Simulation summary

[PBEsol] As2BaSrZn (space group Cmc21): computed band gap = 0.46 eV